DFT results

| Crystal | Symmetry | System | Method | Remark | Result |
|---|---|---|---|---|---|
| ThPdSn | F4̄3m, No. 216 | - | PBEsol | - | min. optical phonon freq. at Γ (imag. as negative) 133.0 cm⁻¹ |
| SrTi₂ZrO₆ | P4/mmm, No. 123 | - | MACE-MPA-0 (machine-learned potential) | without LO-TO splitting | ω_max(Γ) 764 cm⁻¹ |
| Ga₂AlP₃ | Cmc2₁, No. 36 | Cmc21-type order, 33% pairs of dissimilar atoms | r2SCAN | doubtful: it includes the strain energy of another functional's geometry | E_f -0.58 eV/atom |
| ZrTiCoSi2 | I-4m2 | - | PBE | - | magnetic moment per atom 0.24 μB/atom |